Calculated properties

Our DFT code (r2SCAN) gives SnS containing 10^20.37 Na atoms/cm³, grown at 670 °C and anion richness 1 (0 = anion-poor, 1 = anion-rich) a log10 of the holes per cm³ of 20.49, an acceptor level of 0.00141 eV, a log10 of the compensating charge per cm³ of 16.04 and a supersaturation of -0.151 eV.
VASP (PBEsol) gives aluminum-doped 4H-SiC with a doping concentration of 10^17.2 cm⁻³, grown at 1200 °C, an anion share of 1 and a hydrogen pressure of 10^−1 bar (remark: hydrogen from H2 or its compound with the anion, whichever gives it the lower chemical potential) a log10 of the holes per cm³ of 16.88, an acceptor level of 0.160 eV and a supersaturation of -1.08 eV.